MgGaAs (C2); r2SCAN; nearest-neighbour Ga–Ga distance: 2.48 Å; Ga–As nearest-neighbor distance: 2.56 Å; Mg–As nearest-neighbor distance: 2.64 Å
Y2PdAu3Al4 (P-4m2); r2SCAN; Au–Al nearest-neighbor distance: 2.48 Å; Pd–Al nearest-neighbor distance: 2.52 Å; Y–Au nearest-neighbor distance: 3.25 Å